Calculated properties

DFT-r2SCAN run on In-Ga-Zn oxide (amorphous, 2:1:2 metal atomic ratio), O atom (bonded to 2 In and 2 Zn; 3.08 Å from the defect) at an O vacancy (charge 0; the missing O was bonded to 3 In and 1 Ga; nearest metals Ga at 1.8 Å, In at 2.0 Å, In at 2.4 Å, In at 2.5 Å and Ga at 3.5 Å) (remark: such values missed their lab check; a learned potential made the glass) finished: nuclear quadrupole coupling constant C_Q of ¹⁷O = 2.05 MHz, asymmetry parameter η of the electric field gradient tensor = 0.14